{"formula": "orthorhombic Ca1 Li2 Rb2 Se4 Zn1", "sg": "#21", "case": "shear strain of +1.12% between the [010] and [001] directions", "xc": "PBE0", "calculated E_g^dir [eV]": 3.989}
{"formula": "Au2CdI4", "sg": "P-42m", "xc": "HSE06 hybrid DFT", "calculated E_g^dir [eV]": 1.894}